GGA-PBEsol run on Ba3Sn2Te7 (I4/mmm, tetragonal), P = 2 GPa finished: change in volume = -5.334 %
GGA-PBE run on GaSc3O6 (R-3, rhombohedral), P = 12 GPa finished: change in volume = -7.368 %
PBE+D3(BJ) run on HfZrBr3Cl3 (P31m), at 2 GPa finished: change in volume = -9.844 %
GGA-PBEsol run on Pb5C4Ge (R3m), at 1.5 GPa finished: change in volume = -1.894 %
GGA-PBEsol run on Sr2HfSnO6 (P4/mmm, tetragonal), P = 10 GPa finished: change in volume = -5.173 %
rev-vdW-DF2 run on CaSnZnO3 (P4mm, tetragonal), P = 2 GPa finished: change in volume = -5.214 %
GGA-PBEsol run on ordered NiS0.5Se0.5 (P-6m2, hexagonal), P = 1.5 GPa finished: change in volume = -0.992 %
LDA run on ScZrCo2In (Cmmm, orthorhombic), P = 7.5 GPa finished: change in volume = -4.732 %
LDA run on BaTiV2O8 (I-4m2, tetragonal), P = 3 GPa finished: change in volume = -2.226 %
r2SCAN+D3(BJ) run on Ga2TeSe (P3m1), at 4 GPa finished: change in volume = -9.706 %
r²SCAN run on hcp rhenium, P = 15 GPa finished: change in volume = -3.436 %
r²SCAN run on Ta6NbC7 (R-3m, rhombohedral), P = 12 GPa finished: change in volume = -3.299 %
GGA-PBE run on YLuAl2O6 (I-42m, tetragonal), P = 5 GPa finished: change in volume = -2.406 %
r²SCAN run on InBSb2 (R3m, rhombohedral), P = 3 GPa finished: change in volume = -4.858 %
GGA-PBE run on silver indium molybdate (I-4, tetragonal), P = 20 GPa finished: change in volume = -14.34 %
rev-vdW-DF2 run on WSnTe4 (P3m1), at 4.5 GPa finished: change in volume = -10.29 %
GGA-PBEsol run on BaFe2P2 (I4/mmm, tetragonal), P = 10 GPa finished: change in volume = -8.373 %
r²SCAN run on yttrium niobate (P-4m2, tetragonal), P = 10 GPa finished: change in volume = -4.817 %
PBE+D3(BJ) run on Ga2B4N5As (P3m1, trigonal), P = 1.5 GPa finished: change in volume = -3.332 %
LDA run on BeAl (P-6m2, hexagonal), P = 16 GPa finished: change in volume = -11.90 %
GGA-PBE run on NbCu2 (P6_422, hexagonal), P = 3 GPa finished: change in volume = -1.608 %
r2SCAN+D3(BJ) run on InGa3Se3S (P3m1, trigonal), P = 1.5 GPa finished: change in volume = -4.486 %
PBE+D3(BJ) run on In4Ga4SSe7 (P3m1, trigonal), P = 4 GPa finished: change in volume = -9.259 %
r²SCAN run on RuCoSi4 (R-3m), at 1.5 GPa finished: change in volume = -0.778 %